Zr3Ti2Si3 [P63/mcm] by r2SCAN -> mass density 5.37 g/cm³, decomposition energy (negative if stable) -4 meV/atom, E_coh 5.95 eV per atom, total density of states (TDOS) at EF 0.40 per eV per atom
Zn2TaN3(100) [Cmc2_1] by r2SCAN+rVV10 -> ionization potential 5.80 eV
Sc5AsSe4(010) [Immm] by r2SCAN -> surface energy γ 0.54 J m⁻²
Ca2LaTaO6 [Pc] by HSE06 -> cell volume per atom 13.6 A^3/atom
CsDyBeTe3(110) [Cmcm] by r2SCAN+rVV10 -> surface energy γ 0.40 J m⁻²
Cs2TiSe4(110) [C2/m] by r2SCAN+rVV10 -> surface energy γ 0.22 J m⁻²
Zr5CuBi3 [P6_3/mcm] by r2SCAN -> spectral width of the hyperbolic region 0.00 eV, chroma C* 5, lightness L* 75.5, a* (+ red, − green) 0.00, CIE b* 5, smallest principal plasma frequency ħω_p 2.11 eV
V2Mn3Al [Cmmm] by r2SCAN -> modulus of elasticity in shear 85 GPa, Young's modulus E 200 GPa